First-principles data

| Crystal | Symmetry | System | Method | Remark | Result |
|---|---|---|---|---|---|
| subsurface interstitial F under the Al-terminated RuAl(100) surface | - | the most weakly bound atom of an adsorbed layer of 9.8 F atoms/nm² (7 per cell), with the others left on the surface, most stable site 2.15 to 4.3 Å deep | rev-vdW-DF2 | this method missed its lab check on pure metals | ΔE relative to on-surface F 4.98 eV |
| Si (silicon) | - | Au–Mn complex (Au_Si–Mnᵢ), charge +1, spin 3/2, about C3v symmetry, nucleus: Si with 4 Si at 2.35 to 2.37 Å, 6.08 Å from the atom with the most spin, mean of 6 alike | r²SCAN on HSE06 geometries | may be spin-contaminated; sensitive to the k-mesh; the isotropic part lacks core polarization | isotropic hyperfine constant a(²⁹Si) 5.13 MHz; anisotropic ²⁹Si hyperfine constant b (A∥ = a + 2b) 1.16 MHz |
| cubic Nb (niobium metal) | #229 | vacancy-assisted Li migration, on Nb's site, paired with a vacancy of Nb | optB86b-vdW on r²SCAN geometries | the same calculation in r2SCAN missed its lab check on differences between solutes | diffusion activation energy at the equilibrium vacancy concentration 3.19 eV; extrinsic diffusion activation energy (fixed vacancy concentration) 0.39 eV |
| the gas-phase abstraction Ru(CH2CHCHCH2)(PhEt) + Br → Ru(cyclo[C(CH2CH2)CHCHCHCHCH])(CH2CHCHCH2) + HBr | - | PhEt: ethylbenzene | ωB97X-D3(BJ) | - | Δ_rS(298 K, 1 bar) 28.6 J/(mol K); ZPE contribution to the enthalpy of reaction -23.0 kJ/mol |
| amorphous InGaZnO₄ with 6.9 OH/nm² | - | band of the antisymmetric Si-Cl stretch of Cl bonded to Si (3 modes per cell) at the reacting site before the step O-Si(SiCl3)Cl2* + H2O → O-Si(SiCl3)Cl(OH)* + HCl (earlier: Si2Cl6 binds at O-H and loses Cl as HCl; SiCl3 = trichlorosilyl), 1.2 nm² cell | r²SCAN+rVV10 | one small patch, and a learned potential made the glass | avg. bond length (stretching bonds) 2.051 Å; longitudinal Cartesian force constant between the bonded atoms 14.4 eV/Å²; proportion of the band due to the named motion 78 % |
| β-Si₃N₄(0001) (NH₂: 6.0 nm⁻², NH: 6.0 nm⁻²) | - | band of the rock of NH2 bonded to two Si (one mode per cell) at the reacting site after the step N-H* + MoCl5 → N-MoCl4* + HCl, 1.5 nm² cell | rev-vdW-DF2 | not checked against measurements; other bonds also changed, which the equation doesn't show; the product may have lower forms; less sure, as it couples to atoms that were held | out-of-plane IR intensity per cell 6.6 km/mol |
| AlH(CH3)2 adsorbed on Al-terminated γ-TiAl(110) precovered with 17.5 Al per nm² | - | 1.37 nm² cell | optB88-vdW//rev-vdW-DF2 | the same calculation in rev-vdW-DF2 missed its lab check on clean surfaces; an adsorbed state may be short-lived | adsorption energy (negative values indicate binding) -1.45 eV; change in adsorption energy relative to the clean surface (positive = weaker binding) 0.05 eV |
| breaking of the Ge–O bond of cluster Ge(GeH₃)₃–OGeH₃ (model of the native oxide on germanium) by HCl in water | - | 3 further explicit waters, etchant at 1 mol/L, its parts already together, associative path | PBE0-D3(BJ)/SMD//B3LYP-D4 | this method missed its lab check; rough, as its top isn't a saddle | ΔG‡ at 25 °C (maximum rise in G from the reactants or any prior minimum) 32.6 kJ/mol; base-10 logarithm of the per-bond Eyring rate in s⁻¹ at 25 °C and a pre-associated etchant concentration of 1 mol L⁻¹ 7.1 |
| ordered Hf₀.₅Zr₀.₅O₂ | #7 | Ga–N complex (Ga_Hf–N_O), an ordered alloy, in its lowest form at each charge | DD-r²SCAN | its two charges lie on unlike sites or axes; not checked against measurements | (+/2-) transition level above the valence band 2.71 eV; pressure coefficient of ε(+1/-2) − E_V -1 meV/GPa; pressure coefficient of the depth of the (+1/-2) charge transition level below the conduction band edge 14 meV/GPa |
| a free-standing (111) film of 5 cation layers cut from polar orthorhombic (Pca21) ZrO2 | - | polar axis c, with 4 H2O taken up on each face per 46 Å² cell | one-shot HSE06 on r²SCAN+rVV10 orbitals and geometries | not checked against measurements; some molecules are loosely bound and turn easily; sensitive to the arrangement of H; the k-mesh can miss a band edge | ionisation potential at the negatively polarised face 6.53 eV; EA (negative polar face) 2.06 eV |
| gas-phase SiH₂Cl₂ oxidative addition to the (acac)Cu fragment giving (acac)CuH(SiHCl₂) | - | acac: acetylacetonate | ωB97M-V//ωB97X-D3(BJ) | - | κ_Eckart at 100 °C for the highest TS on the triplet path 1; κ_Eckart at 200 °C for the highest TS on the triplet path 1; κ_Eckart at 300 °C for the highest TS on the triplet path 1; κ_Eckart at 400 °C for the highest TS on the triplet path 1 |
| amorphous Al2O3 between TaN(001) electrodes with 4.8 more O per nm² | - | Ta atom (bonded to 1 O at 2.02 Å and 5 N at 2.14 to 2.34 Å; bonded to the added O; 4.3 Å into the electrode from the electrode's other outer plane) at interstitial O (3.3 Å into the electrode from the electrode's outer plane) in a stack | LAK ΔSCF on r²SCAN geometries | atoms' shifts narrowly missed their lab check; one small model of the interface; the stack has a lower, rebuilt form; includes a wider rearrangement of the stack | Ta 4f CLS vs. the same atom with the defect absent 0.09 eV |
| isolated H adatom on clean, distorted cubic TaN(100) | - | - | RPBE | the same calculation in r2SCAN+rVV10 missed its lab check on barriers; a soft, vacancy-free slab, unlike the real crystal | adatom migration barrier for hopping in the most favorable direction 0.746 eV; hopping barrier in the direction with the second-lowest diffusion barrier 0.818 eV |
| AlN (aluminum nitride) | - | Pt interstitial (Ptᵢ), neutral | PBEsol | - | on-site spring constant k_min of platinum in the most compliant direction 4.7 eV/Å²; intermediate principal value of the onsite force-constant tensor Φ_ii of the platinum atom 16.8 eV/Å²; on-site force constant of Pt along the stiffest direction 44.2 eV/Å² |
| zinc-blende SiGe | F-43m | Ag on Si's site, an ordered alloy, charge -1, spin 1, about C3v symmetry, nucleus: Si with 4 Ge at 2.37 to 2.41 Å, 3.9 Å from the atom with the most spin, mean of 3 alike | HSE06 | the ground state is unsure; the isotropic part lacks core polarization | weakest principal silicon-29 hyperfine coupling -3.96 MHz; ²⁹Si hyperfine parameter A_2 (principal values ordered by magnitude) -3.99 MHz; largest-magnitude principal component of A(²⁹Si) -7.15 MHz |
| amorphous In-Ga-Zn-O (In:Ga:Zn = 2:3:1) | - | H atom (neighbours Ga at 1.76 Å (which has 4 O), Zn at 1.84 Å (2 O), Ga at 1.92 Å (4 O); nearest O at 2.36 and 2.42 Å) at an O vacancy holding one H (charge -1; as H on metal; the missing O was bonded to 1 In, 2 Ga and 1 Zn; nearest metals Zn at 1.6 Å, Ga at 2.0 Å, Ga at 2.1 Å, In at 2.5 Å and Ga at 2.9 Å) | LAK on r²SCAN geometries | such values missed their lab check, which had only other elements; a learned potential made the glass; it may ionize in a larger cell; metals trap two of the electrons, and in HSE06 such forms are almost never as stable as charge +1 | C_Q(²H) -0.041 MHz; electric-field-gradient (EFG) asymmetry η 0.30 |
| HCHO(ad) → HCO(ad) + H(ad) on EtCp/Mo(110) (EtCp precoverage 2.3 × 10¹⁴ cm⁻²) | - | 1.75 nm² cell | r²SCAN+rVV10//rev-vdW-DF2 | the same calculation in rev-vdW-DF2 missed its lab check on clean surfaces' barriers; any barrier to entering the layer is left out | E_a,app (from the gas-phase reactant) -1.95 eV |
| O vacancy near the interface of SiO₂ on Si₀.₂₅Ge₀.₇₅(001) at its own lattice constant | - | 0.0 Å into the amorphous SiO2 from interface 1 | HSE06 | one site in one model; shallow levels aren't counted | stable charge from the valence band maximum to the conduction band minimum of Si₀.₂₅Ge₀.₇₅ 0.00 e |
| [Cr(HSO₄)(H₂O)₅]2+ in water | - | octahedral, quartet, ligand bound by 1 sulfuryl O, protonated at sulfuryl O; ligand, in any protonation state: sulfate | B3LYP-D4/C-PCM with no outer waters | - | bond length from Cr to the sulfuryl O of the ligand 1.959 Å; shortest Cr–O(water) distance 1.987 Å; longest Cr–O(H2O) bond 2.019 Å |
| the reaction CoH(PF3)4* → CoH(PF3)3* + PF3* on Co/Si-terminated CoSi(100) precovered with 10.2 H per nm² | - | 1.56 nm² cell | optB88-vdW//rev-vdW-DF2 | the same calculation in rev-vdW-DF2 missed its lab check on clean surfaces' barriers; only an estimate, as no saddle converged | energy barrier for the surface reaction from the adsorbed initial state 2.22 eV; E_a,app (from the gas-phase reactant) 1.41 eV |
| lone Mg adatom at a step of Au(100) whose edge runs along a close-packed row | - | - | transition-state theory on RPBE with r²SCAN+rVV10's prefactor | the same calculation in r2SCAN+rVV10 missed its lab check on barriers; the prefactor is assumed, and may be tenfold off | push-out rate per path for descending the step at 25 °C 4.8e+10 s⁻¹; push-out rate per path for descending the step at 100 °C 1.3e+11 s⁻¹ |
| hexagonal WC (tungsten carbide) | #187 | vacancy-assisted Ir migration, on W's site, paired with a vacancy of W | PBEsol on r²SCAN geometries | not checked against measurements | vacancy–solute binding energy, positive for attraction 0.65 eV |
| polar orthorhombic (Pca21) HfO2 with Mg on 3.12% of the cation sites and compensating vacancies on 1.56% of the O sites | - | (001) film at +2% biaxial strain, one quasi-random Hf31MgO63 cell, uniform polarization reversal with the polar and spacer layers swapping roles | HSE06 on r²SCAN+rVV10 geometries | not checked against measurements; the path passes a structure below both polar states | transition-state energy for polarization switching, relative to the initial polar state 14.6 meV per formula unit |
| Σ5 (210)[001] symmetric tilt boundary in fcc Cu containing interstitial O | - | one O atom per 0.14 nm² of boundary, pulled along its normal at 0 K with the lateral lattice held, 30-site bicrystal 3.6 Å across at its narrowest with boundaries 12 Å apart | RPBE | not checked against measurements; less sure, as a step didn't converge; a rearranged structure's, as it gave way in part first, so it may depend much on the loading steps; usually a few % past an instability | ideal tensile strength σ_max (peak normal stress) 10.6 GPa |
| W–O bond scission in WO₂(OH)-OWO₂OH, a molecular model of WO₃, via acidic hydrolysis with H₃O⁺ in water | - | no further explicit waters, etchant at 1 mol/L, hydrolysis | ωB97M-V/SMD//B3LYP-D4 | this method missed its lab check; in ωB97M-V/SMD it lies below a neighboring minimum, so is no barrier from that side; includes the metal's uptake of water; the metal may hold too few waters; with so few waters the separated reactants lie too high, so the etchant seems too reactive; forms with a further bridge, which can be much lower, were left out | Gibbs free energy of activation for W–O bond cleavage at 25 °C relative to the separated reactants 18.0 kJ/mol |
| sapphire (aluminum oxide) | - | substitutional Au impurity at the Al site (Au_Al), charge 0, spin 1, about C3 symmetry, nucleus: O with 4 Al at 1.85 to 1.97 Å, 4.75 Å from the atom with the most spin, mean of 3 alike | r²SCAN on HSE06 geometries | - | e²qQ/h for ¹⁷O 2.47 MHz; ∫(ρ↑ − ρ↓) dV over the atom's Voronoi cell 0.011 electrons |
| V at the Mo(001)/TiN(001) coincidence interface | - | substituting for Mo 1.8 Å from the interface plane, one solute atom per 0.79 nm², matched at 8:9 surface cells, rotated by 45°, TiN strained by -0.7% and -0.7% | r2SCAN | not checked against measurements; an idealized interface, with no sites tried inside the TiN | impurity segregation energy with respect to the substitutional position in bulk Mo (negative = attractive) -0.06 eV |
| non-passivated (112̄0) surface of 4H-SiC | - | N atom (bonded to 2 C and Si, and to Si of the surface) of intact adsorbed SiMe3(NMe2), coverage 0.93 per nm² | r²SCAN ΔSCF on r²SCAN+rVV10 geometries | its lab check passed, but had no case like this; at best metastable, as a reacted form is lower | N 1s BE (vs. E_vac of the adsorbate-free surface, one-point calibration to experiment) 405.47 eV |
| C-type yttria | - | substitutional Bi impurity at the Y site (Bi_Y), on the Y site with 6 O neighbours at a mean 2.28 Å, net spin 0 μB at charge 0 and 1 μB at charge -1 | DD-r²SCAN + one-dimensional multiphonon theory with HSE06 coupling | one charge is never the lowest (negative U); such values missed their lab check badly, and real capture can be far faster | direct NMP electron capture cross section, 300 K, charge state 0 5.5e-15 cm² |
| SiH₃CH₃ adsorbate on tetragonal MoSi₂(112) (Si termination) precovered with N(CH₃)₂ at 4.0 nm⁻² | - | 1.24 nm² cell | optB88-vdW//rev-vdW-DF2 | the same calculation in rev-vdW-DF2 missed its lab check on clean surfaces | adsorption energy (negative values indicate binding) -0.40 eV; change in adsorption energy relative to the clean surface (positive = weaker binding) -0.03 eV |
| antipolar Pbca Hf₀.₅Zr₀.₅O₂ (001) slab in vacuum (6 cation layers) | - | indexed on a 10.0 × 5.2 × 5.1 Å cell, Hf and Zr in alternate planes, bare, doped with 2 Gd for Hf and 1 O vacancy per 53 Å² cell, dopants in the outermost cation layer | r²SCAN+rVV10 | not checked against measurements; includes a lasting rearrangement of the host; the k-mesh can miss a band edge; 4f levels left out | IP (surface near the dopants) 6.80 eV; ionization energy at the surface far from the dopants 6.97 eV; electron affinity of the surface near the dopants 2.92 eV; electron affinity (EA) at the face farther from the dopants 3.09 eV; computed electronic band gap (counting any surface states) 3.88 eV |
| monoclinic P21/c Hf₀.₇₅Zr₀.₂₅O₂ with 12.5% cation-site Sc doping and 3.12% of O sites vacant for charge compensation | - | stress-free, one quasi-random Hf21Zr7Sc4O62 cell | PBEsol | not checked against measurements | direction-averaged optical permittivity 4.94 |